Calculated properties

SiTeO4 in No. 65 was studied in HSE06@PBE, where its calculated band gap equals 1.0 eV. Within DFT-PBEsol, Ag2CuIn in P3m1 (+1.5% biaxial strain in the (0001) plane, other dimensions held) is found to have a mean distance to the nearest neighbour of 2.745 Å, a shortest distance from Cu to its first shell of neighbours of 2.483 Å and a longest distance from Cu to its first shell of neighbours of 3.020 Å. TiSrLiH6 in No. 216 was studied in DFT-PBE, where its lattice constant a equals 7.671 Å, its density equals 2.184 g/cm³ and its mean distance to the nearest neighbour equals 1.970 Å. Within PET-OMat-S (machine-learned potential), sodium ferrate in No. 63 (-2.4% (001) biaxial strain, out-of-plane dimension fixed) is found to have a lowest optical phonon at the zone centre (negative if imaginary) of -36.80 cm⁻¹. Within PET-OMat-S (machine-learned potential), Ni2LaPbS6 in No. 225 (remark: without LO-TO splitting) is found to have a highest zone-center phonon of 369 cm-1. Na6SbBi in No. 187 was studied in DFT (r2SCAN), where its bulk modulus equals 20 GPa. Pb3Sn3Si2 in No. 25 (pressure: 2 GPa) was studied in DFT-PBE, where its density of states within about 0.2 eV of the Fermi level equals 0.167 states/eV per atom. Within revPBE, rutile-type silicon dioxide (remark: doubtful: it includes the strain energy of another functional's geometry) is found to have an energy relative to the P6222 structure of 257.9 meV/atom. Within DFT-PBEsol, Zr2WHfSi4 in No. 6 (uniaxially strained by -3% along [010], zero transverse strain) is found to have a density of states within about 0.2 eV of the Fermi level of 0.432 states/eV per atom, an energy relative to the unstrained cell of 11.77 meV/atom and a uniaxial stress, positive in tension of -8.160 GPa. SiSn in P3m1 was studied in DFT (r2SCAN) (remark: doubtful: it includes the strain energy of another functional's geometry), where its formation energy equals 0.2 eV/atom. Within DFT-PBEsol, RuNiAl2 in Cmmm (+3% uniaxial strain along [100]) is found to have a density of states within about 0.2 eV of the Fermi level of 0.255 states/eV per atom, an energy relative to the unstrained cell of 8.259 meV/atom and a uniaxial stress, positive in tension of 6.900 GPa. Zn2FePd in No. 123 was studied in DFT-PBE, where its formation energy equals -0.2 eV/atom. Within hybrid DFT (HSE06), a sheet of MoO3 (+0.75% biaxial strain in its plane) is found to have a calculated smallest direct gap of 4.005 eV. AlInAsSb in No. 25 (pressure: 2 GPa) was studied in PET-OMAD-S (machine-learned potential), where its volume equals 22 Å³/atom. In2ScYN4 in No. 5 was studied in DFT (LDA), where its electron effective mass equals 0.12 m_e. Within DFT (LDA), BaCa2Bi2 in P-3m1 is found to have a lowest optical phonon at the zone centre (negative if imaginary) of 55.70 cm⁻¹. AlSc2YN4 in No. 139 (pressure: 6 GPa) was studied in DFT-PBEsol, where its volume equals 11 Å³/atom. TaSi in No. 65 was studied in DFT (r2SCAN), where its volume equals 16 Å³/atom. Within DFT (r2SCAN), an isolated sheet of aluminium chloride (biaxially strained in plane by -2%) is found to have a calculated smallest direct gap of 6.372 eV. SrRuO3 in I4/mcm (+2.4% uniaxial strain along [110], other dimensions held) was studied in DFT (LDA), where its density of states within about 0.2 eV of the Fermi level equals 0.828 states/eV per atom, its spin polarisation near the Fermi level equals -13.06 %, its largest spin moment on one atom equals 0.540 μB and its uniaxial stress, positive in tension equals 6.350 GPa. Measurements on unstrained SrRuO3 (perovskite, Pnma) find an ordered moment of 1.4 μB (for Ru, neutron diffraction). Pt3S2Se4 in P-3m1 was studied in DFT (LDA) (remark: doubtful), where its density of states within about 0.2 eV of the Fermi level equals 0.204 states/eV per atom. Within DFT-PBE, In2CuLiSe4 in No. 82 (-3.6% (001) biaxial strain, out-of-plane dimension fixed) (remark: without LO-TO splitting) is found to have a highest zone-center phonon of 411 cm-1. Within DFT (LDA), AlIn5As6 in No. 156 (-0.75% (0001) biaxial strain) is found to have a volume of 26 Å³/atom. Within r2SCAN+rVV10, MoGeSi in I4mm (+2.4% biaxial strain in the (110) plane, other dimensions held) is found to have a density of states within about 0.2 eV of the Fermi level of 0.109 states/eV per atom. Within DFT-PBEsol, ordered Sn0.5Ge0.5O2 in No. 31 is found to have an electron effective mass of 0.19 m_e. In2SiGeO7 in Cm was studied in DFT-PBE, where its electron effective mass equals 0.30 m_e. Within DFT-PBEsol, BaSrZr2O6 in Cmmm (remark: doubtful: it includes the strain energy of another functional's geometry) is found to have an energy relative to the Pmm2 structure of -5.94 meV/atom. ZrSiC2 in No. 156 was studied in DFT-PBEsol, where its volume equals 13 Å³/atom. An isolated sheet of molybdenum ditelluride (biaxially strained in plane by +1.5%) was studied in DFT (r2SCAN), where its work function equals 4.8 eV. Within DFT-PBEsol, MoSiC2 in No. 156 (pressure: 12 GPa) is found to have a density of states within about 0.2 eV of the Fermi level of 0.398 states/eV per atom. Within DFT (LDA), Se in Pm-3m (remark: doubtful: it includes the strain energy of another functional's geometry) is found to have an energy relative to the P3121 structure of 68.82 meV/atom. Within DFT-PBE, ordered Ge0.25Si0.75 in No. 160 is found to have a calculated band gap of 0.6 eV.